Simulation summary

- spinel nickel germanate: SevenNet-l3i5 (machine-learned potential) volume 10.3 Å³ per atom
- A15 Ta3Au (Pm-3n), +0.5% uniaxial strain along [001]: SCAN+rVV10 density of states within about 0.2 eV of the Fermi level 1.364 states/eV per atom, energy relative to the unstrained cell 0.426 meV/atom, uniaxial stress, positive in tension 1.866 GPa
- Sr₂IrH₅ (I4mm, No. 107): PBEsol+D3(BJ) calculated smallest direct gap 0.740 eV
- MgSn₈ (I4/mmm, No. 139): HSE12s calculated band gap 0.00 eV
- MgZn₅S₄Se₂ (P3m1, No. 156), biaxial ε∥ = +1%, (0001) plane: MACE-MPA-0 (machine-learned potential) energy relative to the unstrained cell 1.644 meV/atom, mean in-plane stress, positive in tension 1.184 GPa
- Cd₂ZnSe₃ (P3m1, No. 156): r2SCAN (remark: without LO-TO splitting) highest zone-center phonon 219 cm⁻¹
- wurtzite magnesium telluride: HSE06 (remark: doubtful: it includes the strain energy of another functional's geometry) energy relative to the zinc blende structure -1.43 meV/atom
- PtAlSn (F-43m): PBEsol+SOC density of states within about 0.2 eV of the Fermi level 0.331 states/eV per atom, mean Fermi velocity 9.280 10⁵ m/s